Within SCAN+rVV10, Y$_{3}$Fe$_{2}$B$_{2}$N$_{3}$ (I4/mmm) is found to have a DOS near E$_{F}$ (about ±0.4 eV) of 0.253 states/eV per atom, a spin polarization near E$_{F}$ of -2.59 % and a largest single-site spin moment (m$_{max}$) of 1.950 Bohr magnetons.